First-principles data

| Compound | Symmetry | Case | Method | Remark | Result |
|---|---|---|---|---|---|
| FeCo2InN | P4/mmm | - | PBEsol | - | magnetic moment 0.62 μB per atom |
| YScSe | P4/nmm | (001) biaxial strain, ε = +0.8% | MACE-MPA-0 (machine-learned potential) | - | V/N 22.3 Å3/atom |
| MnFeNi4Ga2 | P4/mmm | under uniaxial strain of +2% in the [001] direction | HSE06 | doubtful: it relaxed to a cell whose proportions differ from the given one's by over 8% | N(E) within ~0.2 eV of EF 0.212 states/eV per atom; spin polarization near the Fermi level 11.61 %; maximum local spin moment 4.103 Bohr magnetons; E_strained − E_unstrained 1.620 meV/atom; tension-positive uniaxial stress 1.886 GPa |
| Sc3Ir2Hg3 | P-62m | - | LDA | - | enthalpy of formation -0.79 eV atom⁻¹ |